DFT results

With r²SCAN, we obtain for an O atom (bonded to 2 In and 2 Zn; 3.54 Å from the defect) at interstitial H (charge -1; as H on metal; nearest metals Ga at 1.6 Å, In at 2.9 Å, Zn at 2.9 Å, In at 3.1 Å and Zn at 3.1 Å) in low-density amorphous structure of InGaZnO4 at 4.75 grams per cubic centimetre (remark: such values missed their lab check; a learned potential made the glass; the structure isn't a minimum in HSE06; usually not the lowest form at this charge; includes a lasting rearrangement of the glass) a NQCC C_Q for ¹⁷O of 2.68 MHz and an asymmetry η_Q of the quadrupole coupling tensor of 0.68.